compound  space group  case  method  result
RbAg₂FeV₂O₈  P3̄  -  r2SCAN+U  conduction-band density-of-states effective mass 7.2 m₀; NC (300 K) 4.8e+20 cm^-3; separation between the lowest conduction band and the next one of the same spin 0.05 eV; effective mass of holes 4.5 m₀; m*_DOS,h 6.6 m₀; valence-band effective DOS at 300 K 4.3e+20 cm^-3
NiRhO₄  I4₁md  -  r2SCAN+U  net spin moment 0.1 μ_B/atom
Na₂BiSbS₄  P2/m  recoil-free γ-ray resonance absorption by antimony-121  r2SCAN  Sb isomer shift δ (vs. InSb) -9.19 mm/s; eQV_zz(Sb) -0.60 mm/s; EFG tensor eigenvalue Vzz for Sb 1.37 ×10²¹ V/m²; (Vxx − Vyy)/Vzz at the Sb site 0.19
Au6ZnSb  C2/m  -  r2SCAN  interband imaginary permittivity ε″ at 0.5 eV 66; interband imaginary permittivity ε″ at 0.75 eV 76; interband imaginary permittivity ε″ at 1 eV 58; interband imaginary permittivity ε″ at 1.25 eV 41; interband imaginary permittivity ε″ at 1.5 eV 30; interband imaginary permittivity ε″ at 2 eV 17
ordered TiFeRuGa₀.₅Al₀.₅  P4̄m2  -  r2SCAN  Bader partial charge averaged over Ti sites 1.37 e; Bader partial charge averaged over Fe sites -0.54 e; Bader partial charge averaged over Ru sites -1.73 e; Bader partial charge averaged over Ga sites 0.03 e; Bader partial charge averaged over Al sites 1.75 e
ThAl₄C₄  I4/m  -  r2SCAN  electron band mass 0.51 m₀
YbCN₃H₃  P6₃/m  -  HSE06  computed bandgap 1.6 eV
MgCoTi(PO4)3  R3c  -  r2SCAN+U  ΔE to next VB (same spin) 0.03 eV
ScMn₂Ni₉  P4/mmm  -  r2SCAN  volume 12 Å3/atom
Cu₁₁Sb₃  Amm2  -  r2SCAN  n(Cu 3d) per atom summed over filled states 9.8; barycentre of the filled part of the Cu 3d band referenced to the Fermi energy -3.33 eV; n(Sb 5s) per atom summed over filled states 1.7; barycentre of the filled part of the Sb 5s band referenced to the Fermi energy -10.20 eV; n(Sb 5p) per atom summed over filled states 4.0; barycentre of the filled part of the Sb 5p band referenced to the Fermi energy -4.54 eV
Gd(SeO3)Br  Pnma  -  r2SCAN  Weiss temperature θW -0.48 K
BaMn(SeO₄)₂  R3̄  -  r2SCAN+U  EFG tensor eigenvalue Vzz for Ba 3.83 ×10²¹ V/m²; (Vxx − Vyy)/Vzz at the Ba site 0.00; Ba quadrupolar coupling magnitude 21.8 MHz; position of the highest-frequency peak in the barium NQR spectrum 10.9 MHz; EFG tensor eigenvalue Vzz for Mn -0.76 ×10²¹ V/m²; (Vxx − Vyy)/Vzz at the Mn site 0.00
CaCo(SO4)2  C2/m  -  r2SCAN+U  heat of formation -2.0 eV atom⁻¹
Pt₅Al₃  Cmmm  -  r2SCAN  elastic tensor component C11 298 GPa; elastic tensor component C12 190 GPa; elastic tensor component C13 172 GPa; elastic tensor component C22 308 GPa; elastic tensor component C23 181 GPa; elastic tensor component C33 319 GPa
LaInSn₆  P4/mmm  -  r2SCAN  n(La 5d) per atom summed over filled states 2.4; barycentre of the filled part of the La 5d band referenced to the Fermi energy -2.38 eV; n(La 4f) per atom summed over filled states 0.2; barycentre of the filled part of the La 4f band referenced to the Fermi energy -1.32 eV; n(In 5s) per atom summed over filled states 1.4; barycentre of the filled part of the In 5s band referenced to the Fermi energy -4.39 eV
LaMg₂Ga₆  Immm  -  r2SCAN  heat of formation -0.3 eV atom⁻¹